Computed values

| Crystal | Symmetry | Case | Method | Result |
|---|---|---|---|---|
| cubic carbon | Fd-3m, #227 | substitutional Au, q = -2, S = 1/2, approximate Cs symmetry | DD-PBE0 on HSE06 geometries | integrated spin density summed over all Au sites 0.26 electrons; integrated spin density summed over all C sites 0.74 electrons |
| gallium nitride | - | Au replacing Ga, -1 charge state, S = 1/2, near-C3v symmetry | PBEsol on HSE06 geometries | integrated spin density summed over all Au sites 0.37 electrons; integrated spin density summed over all Ga sites 0.04 electrons; integrated spin density summed over all N sites 0.59 electrons |
| HZO | Pc, #7 | Au replacing Hf, spin-1/2 center of approximate C1 symmetry in the 0 charge state, polar o-phase, Hf and Zr ordered on alternate (001) planes | r2SCAN on HSE06 geometries | integrated spin density summed over all Au sites 0.34 electrons; integrated spin density summed over all Hf sites 0.00 electrons; integrated spin density summed over all O sites 0.66 electrons; integrated spin density summed over all Zr sites 0.00 electrons |